Calculated properties

Task: estimate the r2SCAN molecular dynamics result for the recoil ejection of HfBr2 from the surface of initially bare monoclinic HfO2(-111), then modified (O replaced by 2 Br: 5.3 per nm²) (kick along the outward normal to the group HfBr2 as a whole, which has 3 Hf-Br and 1 Hf-O bonds to the surface and whose Hf lies 2.07 Å below the highest atom, 1.31 nm² cell at 0 K) (remark: not checked against measurements).
Answer: estimated outward kinetic energy E_k retained by HfBr3O after ejection by a recoil of 12.87 eV 0.92 eV, estimated outward kinetic energy E_k retained by HfBr3O after ejection by a recoil of 14.33 eV 1.66 eV, estimated outward kinetic energy E_k retained by HfBr3O after ejection by a recoil of 15.12 eV 0.95 eV and estimated outward kinetic energy E_k retained by HfBr3O after ejection by a recoil of 15.95 eV 1.61 eV